1. ordered CdSe₀.₅Te₀.₅ (R3m, No. 160): GGA-PBEsol volume 31.1 Å³/atom
2. Ge₂SiC (P4̄m2, No. 115): PBEsol+D3(BJ) density of states within about 0.2 eV of the Fermi level 0.058 states/eV per atom
3. germanium monoselenide, two-dimensional (2D) nanosheet: HSE ionization energy 4.78 eV
4. NaH₂AlCO₅ (Imma, No. 74): PBE0@PBE calculated band gap 7.92 eV
5. Ni₂RbO₃ (P1̄, No. 2): PBE+U formation energy -1.11 eV/atom
6. In₃B₅N₈ (P3m1, No. 156): r²SCAN density of states within about 0.4 eV of the Fermi level 0.244 states/eV per atom
7. Ca₄KAsO₃ (P6̄m2, No. 187), -1% biaxial strain in the (10-10) plane: GGA-PBE mean electron effective mass 0.39 m_e
8. Mo3Cr3Pb2 (R32): r²SCAN (remark: doubtful) calculated band gap 0.00 eV